Simulation summary

formula, space group, case, method, remark, result
Hf3Pt2Se10, C2/m, "I substituting for Se (site 5 of 5), 5% I", r2SCAN+rVV10, -, theoretical gap between the highest occupied and lowest unoccupied levels 0.000 eV
CrMo2S2Se4, "P3m1, no. 156", "Sb_Se (site 2 of 4), site fraction 1/16", rVV10, "doubtful: the moment doesn't fit the electron count, so bands are partly filled on this k-mesh", theoretical gap between the highest occupied and lowest unoccupied levels 0.000 eV
C4Ge11Si, "Pm, no. 6", -, HSE06, -, theoretical gap between the highest occupied and lowest unoccupied levels 0.000 eV
Ga2In2PSb3, "Amm2, no. 38", "Sb_P^×, 32 atoms/cell", B3PW91, doubtful, theoretical gap between the highest occupied and lowest unoccupied levels 0.130 eV
Ag2HgSiSe3Te, Cm, -, PBEsol, -, theoretical gap between the highest occupied and lowest unoccupied levels 0.000 eV
scheelite-type CaMoO4, I41/a, "Co substituting for Mo, 1 in 4", HSE06, -, theoretical gap between the highest occupied and lowest unoccupied levels 2.068 eV; total spin magnetic moment of the cell 3 Bohr magnetons; maximum atom-resolved spin moment 1.891 Bohr magnetons
SiO2, Ibam, "V substituting for Si (site 2 of 2), 1 in 12", PBEsol, -, theoretical gap between the highest occupied and lowest unoccupied levels 0.231 eV
AlGa3InN5, "Imm2, no. 44", "Va_Al^×, 50 atoms/cell", HISS, -, theoretical gap between the highest occupied and lowest unoccupied levels 0.813 eV; total spin magnetic moment of the cell 3 Bohr magnetons; maximum atom-resolved spin moment 0.659 Bohr magnetons
Pb2SeTe, "P4/nmm, no. 129", "Va_Te^×, 32 atoms/cell", PBEsol, -, theoretical gap between the highest occupied and lowest unoccupied levels 0.000 eV
In2PSb, "P3m1, no. 156", "Va_In^× (site 5 of 6), 36 atoms/cell", HSE06, "doubtful: the moment doesn't fit the electron count, so bands are partly filled on this k-mesh", theoretical gap between the highest occupied and lowest unoccupied levels 0.000 eV; total spin magnetic moment of the cell 0.500 Bohr magnetons; maximum atom-resolved spin moment 0.075 Bohr magnetons
Ba3NiO4, "R-3c, no. 167", "La_Ba, site fraction 1/12", MN15, -, theoretical gap between the highest occupied and lowest unoccupied levels 3.584 eV; total spin magnetic moment of the cell 7 Bohr magnetons; maximum atom-resolved spin moment 1.476 Bohr magnetons
Cd10SSe5Te4, "P1, no. 1", "As_Te (site 1 of 4), site fraction 1/8", HSE06, -, theoretical gap between the highest occupied and lowest unoccupied levels 0.000 eV
AlAs3Ga3P, "Pmm2, no. 25", "P_Al^×, 32 atoms/cell", PBEsol, -, theoretical gap between the highest occupied and lowest unoccupied levels 0.144 eV
MgO6V2Zr, "R3, no. 146", "Sn_V (site 1 of 2), site fraction 1/8", HSE06, -, theoretical gap between the highest occupied and lowest unoccupied levels 1.582 eV; total spin magnetic moment of the cell 15 Bohr magnetons; maximum atom-resolved spin moment 2.259 Bohr magnetons
Sb3ScSe6, "P1, no. 1", "Se_Sb^× (site 2 of 3), 30 atoms/cell", SCAN+rVV10, -, theoretical gap between the highest occupied and lowest unoccupied levels 0.000 eV
B2K3O6Y, "Pnnm, no. 58", "P_O (site 2 of 2), site fraction 1/24", HSE06, -, theoretical gap between the highest occupied and lowest unoccupied levels 2.267 eV; total spin magnetic moment of the cell 1 Bohr magnetons; maximum atom-resolved spin moment 0.293 Bohr magnetons